body-centered cubic V
functional: DFT (PBE)
D(E) averaged from about 0.4 eV below to about 0.4 eV above E_F: 1.655 states/eV per atom

trigonal Ta3NbS7Se (P3m1, No. 156), neutral point defect V_S (site 7 of 7), 36-atom supercell
functional: DFT-LDA
remark: doubtful
D(E) averaged from about 0.4 eV below to about 0.4 eV above E_F: 0.599 states/eV per atom

cubic Ti3AlN4 (P-43m, No. 215), neutral point defect V_Al, 32-atom supercell
functional: DFT (r2SCAN)
D(E) averaged from about 0.4 eV below to about 0.4 eV above E_F: 0.465 states/eV per atom

RhTe2 (Pa-3)
functional: DFT (PBEsol)
D(E) averaged from about 0.4 eV below to about 0.4 eV above E_F: 0.632 states/eV per atom

tetragonal Cd3SnTe4 (P4/mmm, No. 123), point defect In_Sn, 1 out of 4
functional: DFT (PBE)
D(E) averaged from about 0.4 eV below to about 0.4 eV above E_F: 0.264 states/eV per atom

tetragonal TaSiAs (P4/nmm, No. 129)
functional: DFT (r2SCAN)
D(E) averaged from about 0.4 eV below to about 0.4 eV above E_F: 0.233 states/eV per atom

δ′-NbN (P63/mmc, No. 194), point defect Bi_Nb, 1 out of 18
functional: DFT (PBE)
D(E) averaged from about 0.4 eV below to about 0.4 eV above E_F: 0.248 states/eV per atom

FeB-type LaSi, neutral point defect V_Si, 32-atom supercell
functional: DFT (PBEsol)
D(E) averaged from about 0.4 eV below to about 0.4 eV above E_F: 0.870 states/eV per atom